Calculated properties

Formula; Case; Theory; Remark; Segregation energy relative to a substitutional site in bulk NiAl (negative = favorable segregation) [eV]
Co occupying a Ni site at the coincidence-site-lattice Σ7 (321)[-111] symmetric tilt boundary in CsCl-type NiAl; solute on the Ni site 3.5 Å away from the interface plane, boundary area of 0.92 nm² per solute atom; r2SCAN meta-GGA; not checked against measurements; -0.01